| compound | symmetry | system | method | remark | result |
|---|---|---|---|---|---|
| reaction H2O + GeH(GeH3)3 → H2 + Ge(OH)(GeH3)3 in aqueous solution | - | undissociated species, c = 1 mol/L, pure H2O as implicit solvent only | ωB97M-V/SMD//B3LYP-D4 | checked against only a few measurements | Gibbs energy of reaction at 25 °C 9.2 kJ/mol; electronic energy of reaction 23.7 kJ/mol |
| gaseous VI3 | - | name: vanadium triiodide | B2GP-PLYP-D3(BJ)//ωB97X-D3(BJ) | not checked against measurements; probably a little low, as the bonds to iodine come out too short | anion vertical detachment energy 3.52 eV |
| ZrO2(-111) (monoclinic, hydroxylated, bridging OH at 4.5 nm⁻²) | - | surface Zr atom (bonded to 7 O; 1.6 Å below the adsorbate-free surface's top heavy atom) beside reacted H2O2 (split into HO2 (on Zr) and H (on O)), surface concentration Γ = 0.75 nm⁻² | r2SCAN ΔSCF on r2SCAN+rVV10 geometries | its lab check passed, but had no case like this; other products may be lower; less sure for a transition metal in a compound | core-level Zr 3d5/2 binding-energy shift (relative to the substrate's own line) -0.19 eV; initial-state part of the Zr 3d5/2 shift (relative to the substrate's own line) -0.32 eV; final-state (screening) part of the Zr 3d5/2 shift (relative to the substrate's own line) 0.13 eV |
| protolytic elimination of CH4 from SiCl(CH3)3 + N2H4 to form SiCl(CH3)2(NHNH2) in the gas phase | - | - | r2SCAN-D4//ωB97X-D3(BJ) | the same calculation in ωB97M-V missed its lab check on activation energies | activation enthalpy at 298 K (from separated reactants, singlet path) 196.8 kJ/mol |
| second intermediate in the aqueous cleavage of the Si-O bond of Si(NHSiH3)(OSiH3)(OH)-OSiH3 (a cluster model of silicon oxynitride) by H3PO4 | - | 3 further explicit waters, etchant at 1 mol/L, associative path; at this point: adduct | B3LYP-D4/C-PCM | - | Si-O distance (bond to the leaving group) 1.922 Å |
| gas-phase dissociative electron attachment e⁻ + TaF5(NCMe) → TaF5⁻ + MeCN | - | NCMe: acetonitrile | r2SCAN-D4//ωB97X-D3(BJ) | not checked against measurements | thermochemical threshold energy at 0 K -0.07 eV |
| monoclinic HfO2 | P21/c | interstitial Au, net spin 1 μB at charge 0 and 0 μB at charge -1 | DD-r2SCAN | one charge is never the lowest (negative U) | transition level above valence band (0/-1) 4.02 eV; transition level below conduction band (0/-1) 2.57 eV |
| OH-terminated amorphous SiO2 (4.1 OH nm⁻²) | - | reaction [C2H3O2]* + HfCp2Cl2 → Cl* + [C2H3O2]Hf(C5H5)2Cl (HfCp2Cl2 = dichlorobis(cyclopentadienyl)hafnium) at a full inhibitor layer of acetic acid (bound by AcOH + OH* → C2H3O2* + H2O; 3.4 per nm²), 10 Pa gas pressure, 1.45 nm² cell | transition-state theory on ωB97M-V//r2SCAN+rVV10 | not checked against measurements; a spectator ligand has slipped on or left its metal; from a constrained structure, not a true saddle; one patch of a glass that a learned potential made; the slab has a lower form; with estimated vibrations | log10 of the net rate per site in s⁻¹, ignoring competing reactions (150 °C) -18.9; log10 of the net rate per site in s⁻¹, ignoring competing reactions (250 °C) -15.9; log10 of the net rate per site in s⁻¹, ignoring competing reactions (350 °C) -13.9 |